DFT results

crystal, symmetry, functional, result
Cd2Pb2SnS5, R3m, PBEsol, density 6.689 g cm⁻³; ⟨dNN⟩ 2.795 Å; a 4.017 Å; lattice constant c 48.94 Å; mean Cd-site bond distance (CN = 6) 2.733 Å
Hf4Al2CF, P-3m1, PET-MAD-S 1.6 (machine-learned potential), ΔHf -0.81 eV/atom
VTaC, R3m, LDA, mean atomic volume 12.1 Å^3/atom
TiTa2Si2, P4/mbm, PBEsol, compression modulus 205 GPa